crystal & case & theory & remark & result \\
\hline
substitutional P on the Si site with added H near the SiO₂/Si(001) interface & Si side of interface 1, d = 2.7 Å & r²SCAN & one site in one model; one charge is only metastable; includes a wider rearrangement of the stack; its depth differs with its charge; the same calculation in HSE06 missed its lab check & transition level above valence band of Si (+2/0) -0.83 eV; transition level above valence band of Si (+1/0) -1.79 eV \\
near-interface P_Si in the Si₄O₅N₂/Si(001) system & Si side of interface 1, d = 1.0 Å & HISS & one site in one model; one charge is only metastable; the same calculation in HSE06 missed its lab check & transition level above valence band of Si (+1/0) 1.48 eV; transition level above valence band of Si (+1/-1) 1.44 eV \\
Si monovacancy near the interface between Si₂N₂O and Si(001) & 3.5 Å into the Si from interface 2, at a site bonded to 4 Si & r²SCAN & one site in one model; a nearby site is lower; a lower state of another sort isn't counted; includes a wider rearrangement of the stack; the carrier is trapped on other atoms nearby; not converged with the cell's size; the same calculation in HSE06 missed its lab check & transition level above valence band of Si (0/-1) 0.47 eV \\